Simulation summary

With HSE06 on r2SCAN geometries, we obtain for an H atom (neighbours In at 1.92 Å (which has 5 O), In at 2.25 Å (5 O); nearest O at 2.75 and 2.80 Å) at an O vacancy holding one H (charge -1; as H on metal; the missing O was bonded to 3 In and 1 Ga; nearest metals In at 2.1 Å, In at 2.3 Å, Ga at 2.4 Å, In at 2.6 Å and Ga at 3.7 Å) in InGaZnO4 in the amorphous state (remark: such values missed their lab check, which had only other elements; a learned potential made the glass; metals trap two of the electrons, and in HSE06 such forms are almost never as stable as charge +1) a ²H QCC (C_Q) of 0.029 MHz and an electric field gradient asymmetry parameter of 0.57.